compound	case	method	shift of the vacuum level from the unmodified surface, relative to the potential deep in the slab [eV]
hydroxylated α-cristobalite SiO<sub>2</sub>(101) (4.9 single silanols/nm²) after adsorption of 3.7 HCl/nm²	1.63 nm² cell	HSE06//r2SCAN+rVV10	1.03